First-principles data

Calculations on a nanosheet of PtS3SeTi with GGA-PBE (remark: doubtful) yield an ionization energy of 6.1 eV.

With GGA-PBE, we obtain for AlLa2O6Sc [R-3, no. 148] (ε_[1-100] = +0.5%, uniaxial) an energy relative to the unstrained cell of 0.249 meV/atom and a uniaxial stress, positive in tension of 1.242 GPa.

Calculations on TaNbTiSi6 [P2] with GGA-PBE yield a density of states within about 0.2 eV of the Fermi level of 0.250 states/eV per atom.

Calculations on In4GaP3As2 [R3m] (-2.4% biaxial strain in the (0001) plane) with PET-MAD-S 1.6 (machine-learned potential) yield a volume of 25 Å³/atom.

Calculations on CrN2Zr [P4/mmm, no. 123] with r²SCAN yield a net moment of 0.8 μB/atom.

With PET-OMat-S (machine-learned potential), we obtain for a nanosheet of NbTe4W (isotropic in-plane strain of +1%) (remark: without LO-TO splitting) a top optical phonon of 253 cm-1.

With r2SCAN+SOC, we obtain for CuGa8Y2 [P4/mmm, no. 123] (remark: doubtful: it includes the strain energy of another functional's geometry) an energy of formation of -0.4 eV/atom.

Calculations on BInN2 [P-6m2, no. 187] with LDA yield an energy of formation of 1.0 eV/atom.

Calculations on CsCl-type CaHg [Pm-3m] with GGA-PBE yield a bulk modulus of 36 GPa.

Calculations on PdPtSi2 [P21/m, no. 11] (ε_biax = -1% in the (010) plane) with GGA-PBEsol yield a volume of 15 Å³/atom.

With GGA-PBEsol, we obtain for In2Ga3As5 [I-4m2] (+0.75% uniaxial strain along [110]) a lattice constant a of 4.130 Å, a lattice constant c of 29.16 Å, a density of 5.433 g/cm³, a mean distance to the nearest neighbour of 2.501 Å, a shortest distance from Ga to its first shell of neighbours of 2.473 Å and a longest distance from Ga to its first shell of neighbours of 2.480 Å.

With GGA-PBE, we obtain for SiGeN2O [Cc] a volume of 13 Å³/atom.

Calculations on CaF5Mn [C2/c, no. 15] with PBE+U yield a largest spin moment on one atom of 3.810 μB.

Calculations on cubic perovskite HfO3Pb (Pmmm initial structure) with GGA-PBEsol yield a lowest optical phonon at the zone centre (negative if imaginary) of -111.8 cm⁻¹, a mean electronic relative permittivity of 6.706, a long-wavelength refractive index (mean over directions) of 2.590 and a birefringence (extraordinary less ordinary index) of 0.000.

Calculations on ordered Ga1.5Al0.5O3 [Cm, no. 8] ([100]–[010] shear strain: +4.5%) with GGA-PBEsol yield a mean electron mass of 0.26 m_e.

With SCAN, we obtain for cubic BaO3Ti [Pm-3m, no. 221] (ε_biax = -1.2% in the (001) plane) (remark: doubtful) a hole mass (harmonic mean over directions) of 1.206 m_e.

Calculations on HfSi4V2Zr [Pm, no. 6] with LDA yield a volume of 15 Å³/atom.

With PET-OMat-S (machine-learned potential), we obtain for HgNa2O2 [I4/mmm, no. 139] ([100]–[001] shear strain: +3.6%) (remark: without LO-TO splitting) a top optical phonon of 611 cm-1.

Experimentally, Ni (Fm-3m) has a Debye temperature of 456 K (calorimetric, specific-heat curve fitting). With GGA-PBE, we obtain for Ni [I4/mmm, no. 139] an elastic Debye temperature of 444.9 K.

With GGA-PBEsol, we obtain for Fe3MnPd2Pt2 [Pmmm, no. 47] a net moment of 1.7 μB/atom.

With GGA-PBE, we obtain for AgF6KSi [F-43m, no. 216] (remark: doubtful) a hole mass (harmonic mean over directions) of 5.462 m_e.

With GGA-PBEsol, we obtain for ordered Ge0.5Si0.5O2 [Cmmm, no. 65] (at a pressure of 6 GPa) (remark: without LO-TO splitting) a top optical phonon of 900 cm-1.

With PET-OMat-S (machine-learned potential), we obtain for Co3GeRuSi3 [R3, no. 146] an elastic constant C44 of 95.06 GPa, a Poisson's ratio (Hill average) of 0.294, a longitudinal speed of sound in a polycrystal of 6.505 km/s, a transverse speed of sound in a polycrystal of 3.514 km/s and an elastic Debye temperature of 511.6 K.

Calculations on GaSi2 [P-3m1, no. 164] with GGA-PBEsol (remark: doubtful) yield a density of states within about 0.2 eV of the Fermi level of 0.378 states/eV per atom.